Computed values

r2SCAN gives Ti5Co8Rh2In5 (R-3m) a G of 78 GPa and a Young's modulus of 199 GPa.